First-principles data

[r²SCAN] K2ZnGeTe4 in I-42m: crystallographic density Dx = 4.64 g/cm^3, E_hull (compound itself excluded from the hull) = -1 meV atom⁻¹, atomisation energy per atom = 2.74 eV/atom
[r²SCAN] Ni2Ga3 in P-3m1: crystallographic density Dx = 7.98 g/cm^3, E_hull (compound itself excluded from the hull) = -36 meV atom⁻¹, atomisation energy per atom = 3.99 eV/atom, density of states at the Fermi level = 0.26 per eV per atom
[r²SCAN] HfTiO4 in P21212: crystallographic density Dx = 7.15 g/cm^3, E_hull (compound itself excluded from the hull) = 44 meV atom⁻¹, atomisation energy per atom = 7.25 eV/atom [measured: HfTiO4 (Pbcn): density 7.21 g/cm³]
[PBEsol, with the gap widened to HSE06's] AlN: high-frequency dielectric constant with the band gap corrected to the HSE06 value = 4.0, ε_static (Eg widened to the HSE06 value) = 7.7